Task: estimate the r2SCAN with HSE06 band edges result for Cr substituting for Sc (Cr(Sc)) in cubic Sc2O3 (Wyckoff 8a site with 6 O neighbours, mean distance 2.12 Å, chemical potentials set to the elemental phases) (remark: not checked against measurements).
Answer: formation energy with the Fermi level at midgap 3.76 eV and favored charge state for the Fermi level at the gap center 0.00 e

Q: What does rev-vdW-DF2 with HSE06 band edges give for an interstitial Ta atom (Ta(i)) in 2H-MoS2 (space group P63/mmc, no. 194) (chemical potentials referenced to the elemental phases) (remark: a lower state may be missing; not checked against measurements)?
A: The formation energy with the Fermi level at midgap is 3.83 eV and the favored charge state for the Fermi level at the gap center is 2 e.

Task: estimate the rev-vdW-DF2 with HSE06 band edges result for H substituting for O (H(O)) in B-Ta2O5 (8f Wyckoff site, 2 Ta neighbours at a mean 1.92 Å, elemental reservoirs) (remark: not checked against measurements).
Answer: formation energy with the Fermi level at midgap 3.35 eV and favored charge state for the Fermi level at the gap center 1 e

Q: What does r2SCAN+rVV10 with HSE06 band edges give for an interstitial Mo atom (Mo(i)) in ZnTe (space group F-43m, no. 216) (chemical potentials referenced to the elemental phases) (remark: a lower state may be missing; not checked against measurements)?
A: The formation energy with the Fermi level at midgap is 3.94 eV and the favored charge state for the Fermi level at the gap center is 1 e.

Task: estimate the DFT-HSE06 result for B substituting for Si (B(Si)) in 4H-SiC (Wyckoff position 2b, coordinated by 4 C at an average distance of 1.89 Å, chemical potentials referenced to the elemental phases (Δμ_i = 0)) (remark: not checked against measurements).
Answer: formation energy with the Fermi level at midgap 1.78 eV, favored charge state for the Fermi level at the gap center -1 e, formation energy (charge 0, Fermi level at VBM) 3.03 eV and formation energy (charge -1, Fermi level at VBM) 3.35 eV

Q: What does rev-vdW-DF2 with HSE06 band edges give for C substituting for O (C(O)) in hafnon (HfSiO4) (chemical potentials referenced to the elemental phases) (remark: not checked against measurements)?
A: The formation energy with the Fermi level at midgap is 8.94 eV and the favored charge state for the Fermi level at the gap center is -1 e.

Q: What does rev-vdW-DF2 with HSE06 band edges give for Mg substituting for Y (Mg(Y)) in yttrium aluminum garnet (Al5Y3O12) (chemical potentials referenced to the elemental phases) (remark: not checked against measurements)?
A: The formation energy with the Fermi level at midgap is 3.82 eV and the favored charge state for the Fermi level at the gap center is -1 e.

Q: What does DFT-HSE06 give for P on Zn's site in Zn2SnO4 (space group P4122) (on the 4c site with 4 O neighbours at a mean 1.99 Å, with the pure elements as reservoirs) (remark: not checked against measurements)?
A: The formation energy with the Fermi level at midgap is -2.66 eV, the favored charge state for the Fermi level at the gap center is 3 e and the formation energy (charge +3, Fermi level at VBM) is -7.66 eV.

Task: estimate the r2SCAN with HSE06 band edges result for Bi substituting for Pb (Bi(Pb)) in tetragonal TiPbO3 (space group P4mm, no. 99) (chemical potentials referenced to the elemental phases) (remark: not checked against measurements).
Answer: formation energy with the Fermi level at midgap 0.25 eV and favored charge state for the Fermi level at the gap center 1 e

Q: What does rev-vdW-DF2 with HSE06 band edges give for Mg substituting for Zn (Mg(Zn)) in GaInZnO4 (space group R3m, no. 160) (chemical potentials referenced to the elemental phases) (remark: not checked against measurements)?
A: The formation energy with the Fermi level at midgap is -2.65 eV and the favored charge state for the Fermi level at the gap center is 0.00 e.

Task: estimate the r2SCAN with HSE06 band edges result for an interstitial Ru atom (Ru(i)) in Al3YN4 (space group Cm, no. 8) (ordered alloy, chemical potentials referenced to the elemental phases) (remark: a lower state may be missing; the guest may have taken a host atom's site; not checked against measurements).
Answer: formation energy with the Fermi level at midgap 3.31 eV and favored charge state for the Fermi level at the gap center 2 e

Task: estimate the rev-vdW-DF2 with HSE06 band edges result for Cr substituting for Ba (Cr(Ba)) in rhombohedral TiBaO3 (chemical potentials referenced to the elemental phases) (remark: not checked against measurements).
Answer: formation energy with the Fermi level at midgap 4.50 eV and favored charge state for the Fermi level at the gap center 1 e